{"compound": "the first transition state in the aqueous cleavage of the Ge-O bond of Ge(OH)3-OSiH3 (a cluster model of SiGe's oxide) by water", "system": "1 further explicit water, in pure water, associative path; at this point: Ge-O forms", "method": "ωB97M-V/SMD//B3LYP-D4", "Ge–O(leaving group) Wiberg bond index": 0.71, "IAO-derived charge of the germanium center [e]": 1.78, "charge of the departing O atom in the intrinsic atomic orbital basis [e]": -0.99, "Wiberg bond index (WBI) for the incipient Ge–O bond": 0.10}
{"compound": "third transition state in the aqueous cleavage of the Ge-O bond of Ge(OH)3-OSiH3 (a cluster model of SiGe's oxide) by OH⁻", "system": "4 further explicit waters, etchant at 1 mol/L, associative path; at this point: Ge-O breaks", "method": "B3LYP-D4/C-PCM", "internuclear distance of the scissile Ge–O bond to the leaving group [Å]": 2.590, "modulus of the imaginary frequency ωi [1/cm]": 79}
{"compound": "beta-Ga2O3", "space_group": "C2/m", "system": "Pt on Ga's site, charge 0, spin 1/2, on the Ga site with 6 O at a mean 2.00 Å, about C1 symmetry, nucleus: Ga with 6 O at 1.94 to 2.06 Å, 3.1 Å from the atom with the most spin", "method": "r²SCAN on HSE06 geometries", "remark": "the sign means little, as η is near 1", "⁶⁹Ga nuclear quadrupole coupling eQV_zz/h [MHz]": 6.55}
{"compound": "otherwise bare InP(001)(2×4) mixed-dimer surface", "system": "reaction H2(g) + Cl* → H* + HCl(g) (exchange with a surface group; the molecule's H atom bonds to the surface group's Cl atom, and the rest of the molecule stays on the surface) at a surface In atom, neighbouring P capped by H, 2.77 nm² simulation cell", "method": "r²SCAN+rVV10", "R(H-Cl) in the transition-state geometry, new bond [Å]": 1.65, "d(H–H) at the TS (bond cleaved) [Å]": 0.95, "transition-state interatomic distance of the In–Cl bond broken in the reaction [Å]": 2.97, "lower bound on ν_imag at the transition state [1/cm]": 569}
{"compound": "reaction SiHCl3* → SiCl3* + H* on Si-terminated PtSi(011) (axes b < a < c) precovered with 3.8 CH3 per nm²", "system": "cell cross-section 1.58 nm^2", "method": "harmonic transition-state theory on r²SCAN+rVV10//rev-vdW-DF2", "remark": "the same calculation in rev-vdW-DF2 missed its lab check on clean surfaces' barriers; may be too fast, as any rise to the separated fragments isn't counted", "log10 of the forward rate coefficient in s⁻¹ at 200 °C": 10.2, "log10 of the forward rate coefficient in s⁻¹ at 300 °C": 10.5, "log10 of the forward rate coefficient in s⁻¹ at 400 °C": 10.7, "common logarithm of the reaction probability per surface collision from the gas phase at 300 °C, layer blocking not included": -1.3}
{"compound": "α-cristobalite SiO2(101) slab bearing 4.9 single silanols (≡Si-OH) per square nanometer of surface", "system": "band of the Si-O stretch of OH bonded to Si (2 modes per cell) at the reacting site before the step Hf-O-H* + GaMe3 → Hf-O-GaMe2* + CH4 (earlier: HfCl4 binds at O-H and loses Cl as HCl, then H2O replaces the grafted group's Cl with OH, releasing HCl (three times)), supercell cross-section 1.6 nm²", "method": "PBEsol", "remark": "not checked against measurements", "IR intensity per cell with the field normal to the surface [km/mol]": 67}
{"compound": "exchange reaction SiH2(CH3)2(g) + AlH3(g) → SiH3CH3(g) + AlH2(CH3)(g)", "method": "CCSD(T)//ωB97X-D3(BJ)", "remark": "not checked against measurements", "heat of reaction ΔH at 298 K [kJ/mol]": -1.3}
{"compound": "reaction SiI* + H* → HI* + Si* on Si-terminated NiSi2(111) precovered with 15.6 Si per nm²", "system": "cell cross-section 1.15 nm^2", "method": "harmonic transition-state theory on r²SCAN+rVV10//rev-vdW-DF2", "remark": "the same calculation in rev-vdW-DF2 missed its lab check on clean surfaces' barriers; an adsorbed state may be short-lived; the surface itself rearranges; no saddle, and the path may rise further", "log10 of the reverse reaction rate per site in s⁻¹ at unit coverages and 300 °C": 9.1}